First-principles data

## cubic rhenium trioxide, pressure: 12 GPa
DFT-HSE06 results
remark: without LO-TO splitting
top zone-centre optical mode: 799 cm⁻¹